[PBEsol+DMFT] Nb3C2 [P4/mbm]: maximum long-time d-shell magnetic moment in the paramagnetic phase = 0.077 μ_B, maximum equal-time d-shell moment = 1.679 μ_B, quasiparticle mass enhancement = 1.066
[GGA-PBEsol] BaPdO3 [P63mc]: modulus of rigidity (Hill average) = 28.13 GPa, polycrystalline Young's modulus (Hill) = 74.47 GPa, c11 = 120.6 GPa, c12 = 43.53 GPa, c13 = 28.83 GPa
[PET-OMat-S (machine-learned potential)] TlGeSbI₆ [P312]: minimum optical phonon frequency ω_min at the Γ point (imaginary modes negative) = 17.39 cm-1
[MACE-MPA-0 (machine-learned potential)] MgAgSbO₄ [I4̄]: c44 = 14.83 GPa, VRH Poisson's ratio = 0.372, polycrystalline longitudinal elastic wave velocity v_l = 3.741 km s⁻¹, aggregate shear-wave velocity V_S = 1.688 km s⁻¹, Debye characteristic temperature from elastic data = 216.7 K
[rigid-ion Morse (force field)] ZnMg₅O₆ [P4̄m2]: mean atomic volume = 15 A^3/atom
[r²SCAN] BiIn₂SbS₄ [P2/m]: minimum optical phonon frequency ω_min at the Γ point (imaginary modes negative) = -97.88 cm-1
[HSE06] Ta4NiCo [I422], +1.5% uniaxial strain along [001]: calculated energy band gap = 0.0 eV
[r²SCAN] rock salt BaO [Fm3̄m], uniaxial strain ∥ [001]: +0.8%: minimum optical phonon frequency ω_min at the Γ point (imaginary modes negative) = 79.53 cm-1
[r²SCAN] Sn₃Nb₄Sc₄Ge [I4mm]: mean atomic volume = 21 A^3/atom
[WC] Bi₂Ba₄O [I4mm], in the unit cell of Sr₄Bi₂O: calculated smallest direct gap = 0.179 eV
[MACE-MPA-0 (machine-learned potential)] Al₂FeMn [P4/mmm] (remark: without LO-TO splitting): highest Γ-point phonon frequency = 314 cm-1
[r²SCAN] SnScSr [P4/nmm]: electronic DOS in a window of about ±0.2 eV centered on the Fermi energy = 1.338 states/eV per atom, direction-averaged Drude plasma frequency = 1.893 eV, unscreened plasma energy in the basal plane = 2.016 eV, intraband plasma frequency ω_p (E ∥ c) = 1.619 eV, direction-averaged resistivity scaling figure of merit (ρ_0λ) = 23.29 10⁻¹⁶ Ω m², (ρλ)_ab = 21.27 10⁻¹⁶ Ω m²
[PET-MAD-S 1.6 (machine-learned potential)] Pd₂Ta₃HfSb₆ [Fmm2]: heat of formation = -0.2 eV per atom
[WC] Ir₂MoTa [I4̄m2]: electronic DOS in a window of about ±0.2 eV centered on the Fermi energy = 0.883 states/eV per atom, mean magnitude of the group velocity on the Fermi surface = 4.074 10⁵ m/s
[GGA-PBEsol] YB2 [I4/mmm], on the lattice of YC2: electronic DOS in a window of about ±0.2 eV centered on the Fermi energy = 0.445 states/eV per atom, mean magnitude of the group velocity on the Fermi surface = 6.135 10⁵ m/s
[GGA-PBEsol] GaInZrTi [P4mm]: incompressibility = 112 GPa
[r2SCAN+D3(BJ)] ZrTeSe2S2 [P-1]: heat of formation = -0.9 eV per atom
[GGA-PBEsol] Y₂O₂Te [I4/mmm], under biaxial strain of +0.8% in the (110) plane: mean atomic volume = 19 A^3/atom
[LDA] AlInPd₂ [Fm3̄m] (remark: doubtful): mean magnitude of the group velocity on the Fermi surface = 10.93 10⁵ m/s
[MACE-MPA-0 (machine-learned potential)] HfSe₂ [Pbca]: heat of formation = -1.1 eV per atom
[GGA-PBEsol] K [Im-3m], -2% biaxial strain in the (001) plane: (ρλ)_ab = 21.69 10⁻¹⁶ Ω m², (ρλ)_c = 21.64 10⁻¹⁶ Ω m², strain energy per atom = 0.602 meV per atom, avg. in-plane stress (+ = tension) = -0.047 GPa
[rigid-ion Morse (force field)] ZnCa₄O₅ [I4], sheared by +3.6% between the [001] and [110] axes (remark: without LO-TO splitting): highest Γ-point phonon frequency = 564 cm-1
[MACE-MPA-0 (machine-learned potential)] Rb2K3AgO2Te [Pmm2], +2% biaxial strain in the (100) plane: strain energy per atom = 3.806 meV per atom, avg. in-plane stress (+ = tension) = 0.891 GPa
[r²SCAN] TaNb₂C₃ [Immm]: room-temperature resistivity = 24 micro-ohm cm
[LDA] TaTe₂H [R3m]: mean atomic volume = 19 A^3/atom
[r2SCAN+D3(BJ)] Pd₄Se₇S [P3m1]: heat of formation = -0.3 eV per atom
[RPA@r2SCAN] MgSrO₄ [C2]: heat of formation = -1.9 eV per atom
[HSE12s] PdMg₂O₄ [Cmmm]: calculated smallest direct gap = 3.933 eV
[PET-OMAD-S+D3(BJ) (machine-learned potential)] TiAg₂Li₂S₄ [I4̄2m]: heat of formation = -1.0 eV per atom
[r²SCAN] 2H-Ge, sheared by +1.5% between the [0001] and [112̄0] axes: minimum optical phonon frequency ω_min at the Γ point (imaginary modes negative) = 58.47 cm-1
[PET-MAD-S 1.6+D3(BJ) (machine-learned potential)] Hg₄At₃Br₅ [Cm]: heat of formation = -0.6 eV per atom
[HISS+SOC] chalcopyrite CuBSe₂, (100) in-plane biaxial strain of -4.5%, no out-of-plane cell relaxation: calculated smallest direct gap = 2.313 eV, strain energy per atom = 53.35 meV per atom, avg. in-plane stress (+ = tension) = -12.47 GPa